At the PBEsol ΔSCF on r2SCAN+rVV10 geometries level, a C atom (in C5HF6O2; bonded to O and 2 C; one of 2 alike) of reacted hexafluoroacetylacetone (enol) (split into C5HF6O2 (on Si) and H (on O)) on dehydrated a-SiO2 (strained, exposed Si sites, 1.4 free OH nm⁻²) (surface coverage 0.69 nm⁻²) (remark: not checked against measurements; one small patch, and a learned potential made the glass; the surface is metastable, as it has a lower form; other products may be lower) shows a core-level C 1s binding-energy shift (relative to C bonded to O and 2 C in gaseous Hhfac, 1.31, 1.36 and 1.52 Å from its heavy neighbours) of -0.62 eV.